Simulation summary

tetragonal Hf₂Ni₂Sn (P4/mbm) by HSE (remark: not checked against measurements; the lattice has imaginary phonons at 295 K in one or more functionals) -> areal ballistic conductance for transport normal to the (001) plane 0.686 ×10¹⁵ S/m², areal ballistic conductance for transport normal to the (100) plane 0.219 ×10¹⁵ S/m², areal ballistic conductance for transport normal to the (110) plane 0.213 ×10¹⁵ S/m², areal ballistic conductance for transport normal to the (101) plane 0.633 ×10¹⁵ S/m², areal ballistic conductance for transport normal to the (111) plane 0.592 ×10¹⁵ S/m², mean ballistic G/A, averaged over all planes 0.418 ×10¹⁵ S/m²
the aqueous cleavage of the In-O bond of InF2(H2O)-OIn(OH)2(H2O) (a cluster model of In2O3) by HCl, 3 further explicit waters, etchant at 1 mol/L, its parts already together, an alternative to the lowest path found, a path on which the metal first binds the new group by ωB97M-V/SMD//B3LYP-D4 (remark: this method missed its lab check; the metal has fewer neighbors than in many solids, so may react far more easily than its film; the metal may hold too few waters; ωB97M-V's barriers on metals are below measured ones; forms with a further bridge, which can be much lower, were left out) -> Gibbs free energy barrier at 25 °C (largest rise from the reactants or any preceding minimum) 63.8 kJ mol⁻¹
amorphous In-Zn oxide (In:Zn = 1:1), O atom (bonded to 2 In and 2 Zn at 1.95 to 2.23 Å), defect-free, quenched sample 3 by r²SCAN (remark: such values missed their lab check; a learned potential made the glass) -> ¹⁷O C_Q -2.33 MHz, quadrupolar asymmetry 0.74
aqueous [Co(NH3)(OH)(H2O)4]²⁺, octahedral, singlet by ωB97M-V/SMD//B3LYP-D4 with no outer waters -> WBI of the Co–N bond to ammonia 0.50, Wiberg bond index (WBI) between Co and the hydroxo ligand 0.60, smallest Co–O(water) Wiberg bond index (WBI) 0.24, max. WBI(Co–OH2) 0.33
beta-gallium(III) oxide (C2/m), C incorporated on the Ga sublattice (C_{Ga}), tetrahedral Ga site, +1 charge state, off-center C, free-carrier scattering neglected, defect concentration 1 × 10²⁰ cm⁻³ by r²SCAN + T-matrix and Boltzmann transport (remark: this method missed its lab check on dopants that give free carriers; the defect's scattering is probably a little low) -> mean inverse phonon lifetime at 1.5 THz from defect-induced force-constant changes alone 3.3 ns⁻¹, mean inverse phonon lifetime at 2 THz from defect-induced force-constant changes alone 10 ns⁻¹, mean inverse phonon lifetime at 3 THz from defect-induced force-constant changes alone 71 ns⁻¹, mean inverse phonon lifetime at 4 THz from defect-induced force-constant changes alone 92 ns⁻¹, mean inverse phonon lifetime at 6 THz from defect-induced force-constant changes alone 120 ns⁻¹
O-covered Mo(110) (0.50 ML, threefold sites, 2×1), F atom (bonded to 3 Mo of the surface) of reacted SF6 (split into F3S (on O) and 3 × F (on Mo)), adsorption density 0.89 nm⁻² by r²SCAN on r²SCAN+rVV10 geometries (remark: other products may be lower) -> initial-state Bader charge of F (no core hole) -0.71 e, Bader charge of F with the core hole (hole charge included) -0.06 e, Bader electrons gained by the adsorbate upon core-hole creation (overestimates the charge transfer) 0.37
polar orthorhombic (Pca21) Hf₀.₅Zr₀.₅O₂ with Co on 6.25% of the cation sites and compensating vacancies on 3.12% of the O sites, cell and ions relaxed to zero stress, single Hf₁₅Zr₁₅Co₂O₆₂ SQS cell, single-domain state, 1 along the long axis, 3 along P measured from the fluorite phase by GGA-PBEsol (remark: not checked against measurements; the gap is narrow, which makes responses unsure) -> stiffness matrix element C11 346 GPa, stiffness matrix element C22 358 GPa, stiffness matrix element C33 368 GPa, stiffness matrix element C23 128 GPa, stiffness matrix element C13 116 GPa, stiffness matrix element C12 141 GPa
CH₃CHNCH₃/RuSi(110) (CsCl-type, Ru/Si-terminated) by r²SCAN+rVV10//rev-vdW-DF2 (remark: the same calculation in rev-vdW-DF2 missed its lab check on binding energies) -> Gibbs adsorption energy within the harmonic approximation at 200 °C and 10 Pa 0.05 eV, Gibbs adsorption energy within the harmonic approximation at 300 °C and 10 Pa 0.30 eV, Gibbs adsorption energy within the harmonic approximation at 400 °C and 10 Pa 0.54 eV
the reaction cyclo[CH2CH2CH2CHCH2CH2CHCH]* → cod* + H* on Si-terminated IrSi(011) (axes b < a < c), cod: 1,5-cyclooctadiene by r²SCAN+rVV10//rev-vdW-DF2 (remark: not checked against measurements) -> reaction energy E_rxn, non-interacting separate adsorbates 0.23 eV
diamond cubic Si (Fd-3m), B on Si's site next to interstitial Fe, charge +1, spin 2, about Cs symmetry, nucleus: Si with 1 B at 2.10 Å and 3 Si at 2.39 Å, 4.27 Å from the atom with the most spin by DD-PBE0 on HSE06 geometries -> local spin population from Voronoi analysis 0.027 electrons
fluorinated silicate glass (SiOF) containing 7 at.% F (Si₃₆F₈O₆₈ cell), reaction Si-O + HF → Si-F + H-O of one molecule with one Si-O bond, unreacted host alone, at one 1.63 Å bond selected for a low saddle-point energy, between the attacked Si (bonded to 4 O) and the leaving O (bonded to 2 Si, bond angle 132°) by r²SCAN+rVV10 (remark: the glass is a bond-switching model) -> Bader effective charge of the Si being attacked 3.28 e, Bader charge on the leaving O atom -1.62 e
monoclinic InGaZnO₄ (IGZO) (P2/m), Al–Li complex (Al_{Zn}–Li_{Zn}), Ga and Zn ordered in rows, charge 0, atom: O with 2 Ga at 1.87 to 2.03 Å, 1 Li at 1.96 Å and 1 Zn at 1.96 Å, 2.0 Å from the defect by PBEsol ΔSCF on r²SCAN geometries (remark: such values missed their lab check) -> O 1s core-level shift relative to the same site in the perfect crystal -0.36 eV, ΔEB(O 1s) relative to the perfect-crystal O site average -0.26 eV
PH3 adsorbed on Al/Rh-terminated RhAl(110) by detailed balance with unit sticking on r²SCAN+rVV10//rev-vdW-DF2 (remark: the same calculation in rev-vdW-DF2 missed its lab check on binding energies) -> log10(k_des/s⁻¹) at 200 °C -2.7, log10(k_des/s⁻¹) at 300 °C 0.4, log10(k_des/s⁻¹) at 400 °C 2.6
CN(ads) → C(ads) + N(ads) on IrAl(110) with Al/Ir termination by RPBE//rev-vdW-DF2 -> activation energy from the adsorbed reactant 2.69 eV
(2×2)-O/Ru(0001) (0.25 ML, hcp hollow), As atom (bonded to 3 Ru of the surface) of reacted AsH3 (split into As (on Ru) and 3 × H (on Ru)), adsorption density 0.99 nm⁻² by PBEsol ΔSCF on r²SCAN+rVV10 geometries (remark: not checked against measurements; other products may be lower) -> As 3d5/2 binding energy shift relative to As bonded to 3 H in gas-phase AsH₃, with the work function of the adsorbate-free surface added -3.11 eV
near-interfacial V_O in an amorphous Al₂O₃/SiO₂ bilayer, both layers amorphous, d = 3.1 Å from interface 1 into a-SiO₂, local coordination 2 × Si, EF = EV (a-Al₂O₃), μ ref. O₂ molecule by r²SCAN (remark: one site in one model; includes a wider rearrangement of the stack; not checked against measurements) -> defect formation energy in charge state +2 3.24 eV, defect formation energy in charge state +1 4.87 eV